DFT (LDA) run on SbAsN2, atomically thin sheet (remark: doubtful: it relaxed to a cell whose proportions differ from the given one's by over 8%) finished: mixing energy relative to isostructural AsN and SbN sheets = -11.39 meV per atom
DFT-PBE run on Sb3AsN4, atomically thin sheet finished: mixing energy relative to isostructural AsN and SbN sheets = 6.929 meV per atom